compound; space group; functional; E_f [eV atom⁻¹]
Sc1 Ti5; P6̄2m; PET-MAD-S 1.6 (machine-learned potential); 0.04